Computed values

Crystal & Theory & Remark & Adsorption energy from the free atom, once it has entered or rearranged the surface [eV] \\
\hline
Ru monomer at an A step (square microfacet) on Ru(0001), with Zn at every third edge site & PBEsol & the same calculation in r2SCAN+rVV10 missed its lab check on metal adatoms; the added element's arrangement is assumed; one such structure, met by chance & -7.682 \\
isolated Ru adatom on Cu(110) under 3% biaxial tensile strain & r2SCAN+rVV10 & this method missed its lab check on metal adatoms; one such structure, met by chance & -4.717 \\
lone Ir adatom on an Bi-doped Ir(111) surface (1/4 of top-layer sites substituted) & r2SCAN+rVV10 & this method missed its lab check on metal adatoms; the added element's arrangement is assumed; one such structure, met by chance & -8.826 \\